Crystal  System  Functional  Remark  Result
diamond (carbon)  native C interstitial, charge +1, spin 1/2, about D2 symmetry, nucleus: C with 4 C at 1.51 to 1.55 Å, 2.19 Å from the atom with the most spin, mean of 4 alike  r2SCAN on HSE06 geometries  in a test radical the isotropic part was over 25% off the all-electron value  carbon-13 contact hyperfine coupling 11.6 MHz; b(¹³C) (where A∥ = a + 2b) 0.75 MHz
dissociative attachment process e + AlF(NH2) → F⁻ + Al(NH2) in the gas phase  -  CCSD(T)//ωB97X-D3(BJ)  not checked against measurements  0 K thermochemical limit for the reaction 1.58 eV